Calculated properties

Formula; System; Theory; Remark; Standard Gibbs energy change at 25 °C [kJ/mol]
aqueous conversion of [Ti(OH)4(H2O)]⁻ (trigonal bipyramidal, doublet) to [Ti(OH)4]⁻ (tetrahedral, doublet); equation balanced using liquid H2O; PBE0-D3(BJ)/SMD//B3LYP-D4 with no outer waters; not checked against measurements; -3.3
aqueous conversion of [Ga(C6H4O2)(OH)(H2O)3] (octahedral, singlet, ligand bound by 2 phenolic O) to [Ga(C6H5O2)(OH)2(H2O)] (tetrahedral, singlet, ligand bound by 1 phenolic O, protonated at phenolic O); "balanced by liquid water; ligand, in any protonation state: catecholate"; r²SCAN-D4/SMD//B3LYP-D4 with no outer waters; not checked against measurements; 27.4
coordination change in water from six-coordinate octahedral [GaF2(OH)(H2O)3] to five-coordinate trigonal bipyramidal [GaF2(OH)(H2O)2] (both in the singlet state); equation balanced using liquid H2O; ωB97M-V/SMD//B3LYP-D4 with 12 explicit outer waters and a learned potential's vibrations; "not checked against measurements; unsure by about 10 kJ/mol"; 9.0
aqueous conversion of [Cd(C3H2O4)(H2O)6] (capped trigonal prismatic, singlet, ligand bound by 1 carboxyl O) to [Cd(C3H2O4)(H2O)5] (octahedral, singlet, ligand bound by 1 carboxyl O); "balanced by liquid water; ligand, in any protonation state: malonate"; ωB97M-V/SMD//B3LYP-D4 with 12 explicit outer waters and a learned potential's vibrations; "not checked against measurements; unsure by about 10 kJ/mol"; 3.0
the aqueous conversion of [Bi(C6H5O7)(H2O)4] (distorted capped trigonal prismatic, singlet, ligand bound by 1 alcohol O and 2 carboxyl O, protonated at carboxyl O) to [Bi(C6H5O7)(H2O)2] (square pyramidal, singlet, ligand bound by 1 alcohol O and 2 carboxyl O, protonated at carboxyl O); "balanced by liquid water; ligand, in any protonation state: citrate"; LC-ωPBE-D3(BJ)/SMD//B3LYP-D4 with no outer waters; not checked against measurements; -12.7
aqueous conversion of [Hf(CH3O3S)(OH)3(H2O)2] (distorted octahedral, singlet, ligand bound by 1 sulfuryl O) to [Hf(CH3O3S)(OH)3(H2O)] (octahedral, singlet, ligand bound by 2 sulfuryl O); "balanced by liquid water; ligand, in any protonation state: methanesulfonate"; PBE0-D3(BJ)/SMD//B3LYP-D4 with no outer waters; not checked against measurements; 16.1
aqueous conversion of [NbOF4(H2O)]⁻ (distorted octahedral, singlet) to [NbOF4]⁻ (square pyramidal, singlet); equation balanced using liquid H2O; PBE0-D3(BJ)/SMD//B3LYP-D4 with no outer waters; not checked against measurements; 3.1
aqueous conversion of [RuOF4(OH)]⁻ (octahedral, singlet) to [RuOF4(OH)]⁻ (octahedral, triplet); -; ωB97M-V/SMD//B3LYP-D4 with no outer waters; not checked against measurements; 14.5
aqueous conversion of [SbCl4(H2O)]⁻ (distorted square pyramidal, singlet) to [SbCl4]⁻ (seesaw, singlet); equation balanced using liquid H2O; r²SCAN-D4/SMD//B3LYP-D4 with no outer waters; not checked against measurements; -7.9
aqueous conversion of [Ca(C2H3O2)(H2O)6]⁺ (dodecahedral, singlet, ligand bound by 2 carboxyl O) to [Ca(C2H3O2)(H2O)7]⁺ (square antiprismatic, singlet, ligand bound by 1 carboxyl O); "balanced by liquid water; ligand, in any protonation state: acetate"; ωB97M-V/SMD//B3LYP-D4 with 12 explicit outer waters and a learned potential's vibrations; "not checked against measurements; unsure by about 10 kJ/mol"; 14.0
aqueous conversion of [Fe(C2O4)(OH)(H2O)3] (octahedral, sextet, ligand bound by 2 carboxyl O) to [Fe(C2O4)(OH)(H2O)2] (trigonal bipyramidal, sextet, ligand bound by 2 carboxyl O); "balanced by liquid water; ligand, in any protonation state: oxalate"; r²SCAN-D4/SMD//B3LYP-D4 with no outer waters; not checked against measurements; 7.0
the aqueous conversion of [Sc(H2O)7]³⁺ (capped octahedral, singlet) to [Sc(H2O)6]³⁺ (octahedral, singlet); balanced by liquid water; PBE0-D3(BJ)/SMD//B3LYP-D4 with no outer waters; not checked against measurements; -6.2
aqueous conversion of [Cd(C2H6O7P2)(H2O)4] (octahedral, singlet, ligand bound by 2 phosphoryl O, protonated at alcohol O and phosphoryl O ×2) to [Cd(C2H6O7P2)(H2O)3] (trigonal bipyramidal, singlet, ligand bound by 2 phosphoryl O, protonated at alcohol O and phosphoryl O ×2); "balanced by liquid water; ligand, in any protonation state: 1-hydroxyethane-1,1-diphosphonate"; ωB97M-V/SMD//B3LYP-D4 with no outer waters; not checked against measurements; 7.0
the aqueous conversion of [La(HO2)2(H2O)5]⁺ (distorted tricapped trigonal prismatic, singlet, ligand bound by 2 O and 2 OH, protonated at coordinated O ×2) to [La(HO2)2(H2O)4]⁺ (dodecahedral, singlet, ligand bound by 2 O and 2 OH, protonated at coordinated O ×2); "balanced by liquid water; ligand, in any protonation state: peroxide"; LC-ωPBE-D3(BJ)/SMD//B3LYP-D4 with no outer waters; not checked against measurements; -9.9
the aqueous conversion of [LaCl2(H2O)7]⁺ (capped square antiprismatic, singlet) to [LaCl2(H2O)6]⁺ (dodecahedral, singlet); balanced by liquid water; ωB97M-V/SMD//B3LYP-D4 with no outer waters; not checked against measurements; -0.7
aqueous conversion of [Zn(C2H4NO2)(H2O)4]⁺ (octahedral, singlet, ligand bound by 1 amine N and 1 carboxyl O) to [Zn(C2H4NO2)(H2O)2]⁺ (tetrahedral, singlet, ligand bound by 1 amine N and 1 carboxyl O); "balanced by liquid water; ligand, in any protonation state: glycinate"; r²SCAN-D4/SMD//B3LYP-D4 with no outer waters; not checked against measurements; 24.6
aqueous conversion of [Cu(C4H4NO2)(H2O)4]⁺ (square pyramidal, doublet, ligand bound by 1 amide N) to [Cu(C4H4NO2)(H2O)5]⁺ (octahedral, doublet, ligand bound by 1 amide N); "balanced by liquid water; ligand, in any protonation state: succinimidate"; ωB97M-V/SMD//B3LYP-D4 with no outer waters; not checked against measurements; 2.8
aqueous conversion of [In(C3H7NO2)(OH)(H2O)4]²⁺ (octahedral, singlet, ligand bound by 1 carboxyl O, protonated at amine N) to [In(C3H6NO2)(H2O)4]²⁺ (octahedral, singlet, ligand bound by 1 amine N and 1 carboxyl O); "balanced by liquid water; ligand, in any protonation state: β-alaninate"; LC-ωPBE-D3(BJ)/SMD//B3LYP-D4 with no outer waters; not checked against measurements; -8.5
aqueous conversion of [Fe(C2H5NO2)(OH)(H2O)4]²⁺ (octahedral, sextet, ligand bound by 1 carboxyl O, protonated at amine N) to [Fe(C2H5NO2)(OH)(H2O)3]²⁺ (octahedral, sextet, ligand bound by 2 carboxyl O, protonated at amine N); "balanced by liquid water; ligand, in any protonation state: glycinate"; r²SCAN-D4/SMD//B3LYP-D4 with no outer waters; not checked against measurements; 14.4
the aqueous conversion of [AsO2(HO2)2]⁻ (distorted tetrahedral, singlet, ligand bound by 2 O, protonated at O ×2) to [AsO(HO2)2(OH)2]⁻ (trigonal bipyramidal, singlet, ligand bound by 2 O, protonated at O ×2); "balanced by liquid water; ligand, in any protonation state: peroxide"; r²SCAN-D4/SMD//B3LYP-D4 with no outer waters; not checked against measurements; 5.3
aqueous conversion of [Mg(NH2OH)(H2O)5]²⁺ (octahedral, singlet, ligand bound by 1 O on N, protonated at amine N) to [Mg(NH2OH)(H2O)4]²⁺ (trigonal bipyramidal, singlet, ligand bound by 1 O on N, protonated at amine N); "balanced by liquid water; ligand, in any protonation state: hydroxylamine"; LC-ωPBE-D3(BJ)/SMD//B3LYP-D4 with no outer waters; not checked against measurements; 11.3
aqueous conversion of [Ru(C2H4NO2)(H2O)4]²⁺ (octahedral, doublet, ligand bound by 1 amine N and 1 carboxyl O) to [Ru(C2H5NO2)(OH)(H2O)4]²⁺ (octahedral, doublet, ligand bound by 1 carboxyl O, protonated at amine N); "balanced by liquid water; ligand, in any protonation state: glycinate"; LC-ωPBE-D3(BJ)/SMD//B3LYP-D4 with no outer waters; not checked against measurements; 31.7
aqueous conversion of [Hg(NH2OH)(H2O)5]²⁺ (distorted octahedral, singlet, ligand bound by 1 amine N, protonated at O on N) to [Hg(NH2OH)(H2O)3]²⁺ (tetrahedral, singlet, ligand bound by 1 amine N, protonated at O on N); "balanced by liquid water; ligand, in any protonation state: hydroxylamine"; ωB97M-V/SMD//B3LYP-D4 with no outer waters; not checked against measurements; 5.2
aqueous conversion of [Ru(C2H5O7P2)(H2O)4] (octahedral, doublet, ligand bound by 2 phosphoryl O, protonated at alcohol O and phosphoryl O) to [Ru(C2H5O7P2)(H2O)4] (octahedral, doublet, ligand bound by 1 alcohol O and 1 phosphoryl O, protonated at phosphoryl O ×2); ligand, in any protonation state: 1-hydroxyethane-1,1-diphosphonate; LC-ωPBE-D3(BJ)/SMD//B3LYP-D4 with no outer waters; not checked against measurements; 2.0
aqueous conversion of [ZrCl(OH)2(H2O)3]⁺ (distorted octahedral, singlet) to [ZrCl(OH)2(H2O)5]⁺ (dodecahedral, singlet); equation balanced using liquid H2O; r²SCAN-D4/SMD//B3LYP-D4 with no outer waters; not checked against measurements; 25.4
aqueous conversion of [Sc(OH)4(H2O)2]⁻ (distorted octahedral, singlet) to [Sc(OH)4(H2O)]⁻ (trigonal bipyramidal, singlet); equation balanced using liquid H2O; LC-ωPBE-D3(BJ)/SMD//B3LYP-D4 with no outer waters; not checked against measurements; -18.8
aqueous conversion of [Pb(C2H6O7P2)(H2O)3] (square pyramidal, singlet, ligand bound by 2 phosphoryl O, protonated at alcohol O and phosphoryl O ×2) to [Pb(C2H6O7P2)(H2O)2] (seesaw, singlet, ligand bound by 2 phosphoryl O, protonated at alcohol O and phosphoryl O ×2); "balanced by liquid water; ligand, in any protonation state: 1-hydroxyethane-1,1-diphosphonate"; ωB97M-V/SMD//B3LYP-D4 with 12 explicit outer waters and a learned potential's vibrations; "not checked against measurements; unsure by about 10 kJ/mol"; 6.0
aqueous conversion of [Pb(HO2)(H2O)4]⁺ (roughly square pyramidal, singlet, ligand bound by 1 O, protonated at O) to [Pb(HO2)(H2O)2]⁺ (trigonal pyramidal, singlet, ligand bound by 1 O, protonated at O); "balanced by liquid water; ligand, in any protonation state: peroxide"; ωB97M-V/SMD//B3LYP-D4 with no outer waters; not checked against measurements; -11.5
aqueous conversion of [Sc(C2H6O7P2)(H2O)5]⁺ (capped trigonal prismatic, singlet, ligand bound by 2 phosphoryl O, protonated at alcohol O and phosphoryl O ×2) to [Sc(C2H6O7P2)(H2O)4]⁺ (octahedral, singlet, ligand bound by 2 phosphoryl O, protonated at alcohol O and phosphoryl O ×2); "balanced by liquid water; ligand, in any protonation state: 1-hydroxyethane-1,1-diphosphonate"; ωB97M-V/SMD//B3LYP-D4 with no outer waters; not checked against measurements; -2.5
aqueous conversion of [Mn(CH2N5)(H2O)5]⁺ (octahedral, sextet, ligand bound by 1 ring N) to [Mn(CH2N5)(H2O)4]⁺ (trigonal bipyramidal, sextet, ligand bound by 1 ring N); "balanced by liquid water; ligand, in any protonation state: 5-aminotetrazolate"; LC-ωPBE-D3(BJ)/SMD//B3LYP-D4 with no outer waters; not checked against measurements; 10.7
aqueous conversion of [Co(C4H4NO2)(H2O)5]⁺ (octahedral, quartet, ligand bound by 1 amide N) to [Co(C4H4NO2)(H2O)4]⁺ (trigonal bipyramidal, quartet, ligand bound by 1 amide N); "balanced by liquid water; ligand, in any protonation state: succinimidate"; r²SCAN-D4/SMD//B3LYP-D4 with no outer waters; not checked against measurements; 20.2
aqueous conversion of [Ni(SO4)(OH)(H2O)4]⁻ (octahedral, triplet, ligand bound by 1 sulfuryl O) to [Ni(SO4)(OH)(H2O)3]⁻ (octahedral, triplet, ligand bound by 2 sulfuryl O); "balanced by liquid water; ligand, in any protonation state: sulfate"; PBE0-D3(BJ)/SMD//B3LYP-D4 with no outer waters; not checked against measurements; 5.7